1. LiNiCuZnSb2 (P4/nmm), (001) surface: RPBE (remark: relaxed again to a volume 8% larger than its try's) adsorption energy of atomic hydrogen at the GGA-RPBE level 0.41 eV
2. C54 niobium disilicide(001) slab, slab: large: RPBE adsorption energy of atomic hydrogen at the GGA-RPBE level -0.24 eV
3. B2 MnNi(110) slab, slab: large: RPBE adsorption energy of atomic hydrogen at the GGA-RPBE level -0.44 eV, adsorption energy of atomic nitrogen at the GGA-RPBE level -0.36 eV, ΔE_H* − ΔE_N* (RPBE) -0.08 eV
4. Ti₄AgGa₇Al₄(111) slab (No. 71): RPBE adsorption energy of atomic hydrogen at the GGA-RPBE level -0.22 eV
5. Pd₈Cu₇In₃(331) slab (No. 65): RPBE adsorption energy of atomic hydrogen at the GGA-RPBE level -0.32 eV
6. NiAs-type PtSn(101̄0) slab: RPBE adsorption energy of atomic hydrogen at the GGA-RPBE level -0.06 eV
7. pyrite-type iridium ditelluride(100) slab, slab: large: RPBE adsorption energy of atomic hydrogen at the GGA-RPBE level -0.48 eV, OOH adsorption energy (RPBE) 3.74 eV, RPBE ΔΔE_ads (H − OOH) -4.23 eV
8. HfTiO₄ (hafnium titanate) (No. 13): RPBE adsorption energy of atomic hydrogen at the GGA-RPBE level 0.51 eV
9. Ti4Al3Si5 (Amm2), (001) surface: RPBE adsorption energy of atomic hydrogen at the GGA-RPBE level 0.27 eV
10. ZrRh₂SnSb₂(001) slab (No. 115): RPBE adsorption energy of atomic hydrogen at the GGA-RPBE level 0.01 eV
11. Mg₂CoCuSb₂(001) slab (No. 115): RPBE adsorption energy of atomic hydrogen at the GGA-RPBE level -0.21 eV
12. Cu₁₂AsSe₃S₂(001) slab (No. 2), slab: large: RPBE (remark: relaxed again to a c axis 6% longer than its try's) adsorption energy of atomic hydrogen at the GGA-RPBE level 0.66 eV, CO adsorption energy (RPBE) -0.37 eV, RPBE ΔΔE_ads (H − CO) 1.03 eV
13. ScHfAsP (R3m), (10-14) surface: RPBE adsorption energy of atomic hydrogen at the GGA-RPBE level 0.32 eV, CO adsorption energy (RPBE) -0.70 eV, RPBE ΔΔE_ads (H − CO) 1.02 eV
14. Mg2Zn5O7 (Cc), (010) surface: RPBE adsorption energy of atomic hydrogen at the GGA-RPBE level 0.07 eV
15. RhPd2As6 (Pbca), (001) surface: RPBE adsorption energy of atomic hydrogen at the GGA-RPBE level -0.22 eV
16. Ni₅AlTe₂(001) slab (No. 139): RPBE adsorption energy of atomic hydrogen at the GGA-RPBE level -0.18 eV
17. NiPt (Pmma), (100) surface: RPBE adsorption energy of atomic hydrogen at the GGA-RPBE level -0.34 eV, adsorption energy of atomic oxygen at the GGA-RPBE level 0.87 eV, ΔE_H* − ΔE_O* (RPBE) -1.21 eV
18. C40 TiSi2 (P6222): RPBE (remark: −0.26 eV on another face) adsorption energy of atomic hydrogen at the GGA-RPBE level -0.03 eV
19. eta carbide (Fe₂C), (011) facet, slab: large: RPBE adsorption energy of atomic hydrogen at the GGA-RPBE level 0.11 eV
20. Co₄GeP₃(112̄) slab (No. 11): RPBE adsorption energy of atomic hydrogen at the GGA-RPBE level -0.19 eV
21. Mn₆Ge(111) slab (No. 2), slab: large: RPBE (remark: relaxed again to an a axis 8% shorter than its try's) adsorption energy of atomic hydrogen at the GGA-RPBE level -0.60 eV, adsorption energy of atomic nitrogen at the GGA-RPBE level -1.04 eV, ΔE_H* − ΔE_N* (RPBE) 0.43 eV
22. Sc₂ZrN(001) slab (No. 71): RPBE adsorption energy of atomic hydrogen at the GGA-RPBE level -0.78 eV
23. Mo₃S₃Br(101̄1) slab (No. 148): RPBE adsorption energy of atomic hydrogen at the GGA-RPBE level 0.24 eV, OH adsorption energy (RPBE) 0.27 eV, RPBE ΔΔE_ads (H − OH) -0.03 eV
24. Zr₃NiSb₇(100) slab (No. 62): RPBE adsorption energy of atomic hydrogen at the GGA-RPBE level 0.05 eV
25. Rh2SnAs (P21/c), (010) surface: RPBE adsorption energy of atomic hydrogen at the GGA-RPBE level -0.15 eV
26. Ru₃Ge₄As₃(211) slab (No. 229): RPBE adsorption energy of atomic hydrogen at the GGA-RPBE level 0.04 eV
27. Ir₅Pt₂(0001) slab (No. 166): RPBE adsorption energy of atomic hydrogen at the GGA-RPBE level -0.21 eV
28. ScNiAs(110) slab (No. 216): RPBE adsorption energy of atomic hydrogen at the GGA-RPBE level -0.73 eV
29. RuZn₆(111) slab (No. 225): RPBE adsorption energy of atomic hydrogen at the GGA-RPBE level -0.54 eV, adsorption energy of atomic sulfur at the GGA-RPBE level -1.39 eV, ΔE_H* − ΔE_S* (RPBE) 0.85 eV
30. Ti3WGe4Sb4 (P4/nmm), (001) surface, slab: large: RPBE adsorption energy of atomic hydrogen at the GGA-RPBE level -0.03 eV, OH adsorption energy (RPBE) 0.47 eV, RPBE ΔΔE_ads (H − OH) -0.50 eV
31. L12 trinickel aluminide(111) slab: RPBE adsorption energy of atomic hydrogen at the GGA-RPBE level -0.68 eV, OH adsorption energy (RPBE) -0.17 eV, RPBE ΔΔE_ads (H − OH) -0.51 eV
32. Mn₂Ni₃Al₅(113) slab (No. 12), slab: large: RPBE adsorption energy of atomic hydrogen at the GGA-RPBE level -0.32 eV, adsorption energy of atomic nitrogen at the GGA-RPBE level -0.87 eV, ΔE_H* − ΔE_N* (RPBE) 0.56 eV